{"compound": "gas-phase ion-pair formation e⁻ + Mn(MeCp) → Mn⁺ + MeCp⁻ + e⁻", "method": "r²SCAN-D4//ωB97X-D3(BJ)", "remark": "not checked against measurements", "thermochemical threshold at 0 K [eV]": 8.20}
{"compound": "low-density a-InGaZnO4 (ρ = 5.53 g/cm³)", "system": "O atom (bonded to 2 In, 1 Ga and 1 Zn; to 1 In, 1 Ga and 1 Zn without the defect; 2.64 Å from the defect) at an O vacancy holding one H (charge +1; as H on metal; the missing O was bonded to 2 In and 1 Ga; nearest metals Ga at 2.0 Å, In at 2.1 Å, In at 2.7 Å, Ga at 3.0 Å and Zn at 3.3 Å)", "method": "HSE06 on r²SCAN geometries", "remark": "such values missed their lab check; a learned potential made the glass", "¹⁷O quadrupolar coupling constant C_Q [MHz]": -2.73}